Simulation summary

Q: What does DFT-HSE06 give for the (Li_Zn–F_O) defect complex in IGZO (space group P2/m, no. 10) (Ga and Zn ordered in rows, charge +1, spin 1/2, on the O site with 3 In and 1 Zn at a mean 2.12 Å, about Cs symmetry, nucleus: In with 6 O at 2.14 to 2.24 Å, 4.58 Å from the atom with the most spin, mean of 2 alike) (remark: the isotropic part lacks core polarization)?
A: The isotropic hyperfine coupling constant a_iso for ¹¹⁵In is -16.3 MHz and the axial component of the ¹¹⁵In hyperfine tensor, (A∥ − a_iso)/2 is 0.42 MHz.